Cu9NiPt2 (Cmmm, orthorhombic), neutral boron interstitial (B_i), 24-atom simulation cell
functional: optB86b-vdW
density of states N(E) averaged over approximately EF ± 0.4 eV: 0.337 states/eV per atom

Zr3Ti3Ge2Si (P-62m)
functional: MS-B86bl
remark: doubtful: it includes the strain energy of another functional's geometry
ΔHf: -0.83 eV per atom

BaSr2AlO4F (I4/mcm), Ge substituting for Al, 1 in 4
functional: DFT (r2SCAN)
total magnetization of the cell: 1 μB
largest on-site spin moment: 0.152 μB

Nb8Au (I4/mmm), (100) surface, 14.5 Å film
functional: r2SCAN+SOC
work function φ: 3.78 eV